First-principles data

Compound & Case & Theory & Remark & Average F–Hf ICOHP of added F bonded to 2 Hf [eV] & Mean ICOBI per F–Hf bond, added F with 2 Hf neighbors \\
\hline
HfN(100) surface carrying 9.8 adsorbed fluorine atoms per nm², with no adsorbates beforehand & 0.81 nm² supercell & r²SCAN+rVV10 & a rebuilt layer, which a real surface needn't reach; from a provisional projection; r2SCAN+rVV10's magnetism here may be an artefact & -4.34 & 0.44 \\